First-principles data

a collision-limit estimate on r2SCAN-D4//PBE0-D3(BJ) gives the gas-phase reaction [Ag(OtBu)]2 → 2 Ag(OtBu) (remark: not checked against measurements) a log10 of an upper bound on the high-pressure rate constant in s⁻¹ (200 °C) of -0.6, a log10 of an upper bound on the high-pressure rate constant in s⁻¹ (300 °C) of 2.9 and a log10 of an upper bound on the high-pressure rate constant in s⁻¹ (400 °C) of 5.3.
r2SCAN meta-GGA gives rock salt Al0.67Sc0.33N with Ga on 8.33% of the cation sites (stress-free, one quasi-random Al28Sc16Ga4N48 cell) (remark: the same calculation in r2SCAN+rVV10 missed its lab check) an energy relative to the wurtzite phase of 187.0 meV per formula unit.